Calculated properties

With r2SCAN+rVV10, we obtain for MgCd₄Se₅ in I4̄, tetragonal an ab-plane effective electron mass of 0.14 m_e and a c-axis electron effective mass of 0.14 m_e.
Calculations on AlAmTeO6 in P-31c with r2SCAN meta-GGA yield a Vzz(Al) of 0.40 ×10²¹ V/m², an asymmetry parameter η of the Al EFG tensor of 0.26, a magnitude of the Al quadrupole coupling constant of 1.41 MHz, an Al NQR frequency ν_NQR (highest line) of 0.418 MHz, a Vzz(Te) of 2.32 ×10²¹ V/m² and an asymmetry parameter η of the Te EFG tensor of 0.34.
With HSE06 hybrid DFT, we obtain for CaPdSn in Pnma a theoretical Eg of 0.00 eV.
Calculations on Ti₂Ni₉Ga in P4/mmm, tetragonal with r2SCAN meta-GGA yield a slope of ln(magnetic moment) vs. ln(volume) of 2.06 and a bulk modulus of elasticity of 211 GPa.